Calculated properties

bare Cu(111) slab, bis(ethylcyclopentadienyl)ruthenium adsorbed on a full inhibitor layer of 1,2-ethanedithiol (bound by ethanedithiol → C2H5S2* + ½ H2; 6.1 per nm²), in-plane cell area 1.48 nm² / optB88-vdW//r²SCAN+rVV10 (remark: not checked against measurements) / molecular adsorption energy (negative if bound) -0.88 eV
bare Ru(0001), TiBr4 adsorbed on a full inhibitor layer of butanethiol (bound by BuSH → C4H9S* + ½ H2; 5.7 per nm²), 1.57 nm² cell / transition-state theory on optB88-vdW//r²SCAN+rVV10 (remark: not checked against measurements; with estimated vibrations) / Arrhenius activation energy of molecular desorption (400 °C) 0.70 eV / log10 of the rate constant of molecular desorption in s⁻¹ (250 °C) 10.0 / log10 of the rate constant of molecular desorption in s⁻¹ (400 °C) 11.5 / log10 of the rate constant of molecular desorption in s⁻¹ (550 °C) 12.5